Simulation summary

Cl6FeK2Ni (space group C2, monoclinic) by PBEsol+SOC → net magnetization 0.60 μB/atom
Fe3Pt4Ni2 (space group C2/m) by AM05 → net magnetization 1.28 μB/atom